First-principles data

anatase HfO2; r²SCAN (remark: doubtful: it includes the strain energy of another functional's geometry); total energy with respect to the Pca21 structure: 17.14 meV per atom